With LAK, we obtain for a (1 0 0)-oriented Pb₆S₅Se surface [C2/m] (19.2 Å film) an electron affinity of 3.72 eV.

Calculations on TiNiSi2 [Pmn21] with GGA-PBE yield an enthalpy of formation of -0.55 eV atom⁻¹.

Calculations on a neutral Ti vacancy in TiGeO4 [Cmmm] (24-atom cell, from the pure elements) with LAK (remark: doubtful: it includes the strain energy of another functional's geometry) yield an energy of formation of 16.05 eV.

Calculations on SrSnO2 [P21/c] with SevenNet-l3i5+D3(BJ) (machine-learned potential) yield a θ_D^el of 279.0 K.

Calculations on a nitrogen substitutional on oxygen (N_{O}) (site 5 of 5) in Pb₂HfSnO₆ [Amm2] (8.33% N) with GGA-PBE yield a total magnetic moment per cell of 1 μ_B and a maximum local spin moment of 0.494 μ_B.

Calculations on a zinc substitutional on gallium (Zn_{Ga}) in Li₂IrGa [F-43m] (1 in 8) with LDA (remark: doubtful: it includes the strain energy of another functional's geometry) yield a substitution energy of 0.96 eV.

Calculations on fcc Sn with WC yield an electronic DOS in a window of about ±0.2 eV centered on the Fermi energy of 0.546 states/eV per atom and an average Fermi velocity of 14.49 10⁵ m/s.

Calculations on a sheet of SnSeTe with PBE+D3(BJ) yield an E_vac − E_F of 5.12 eV.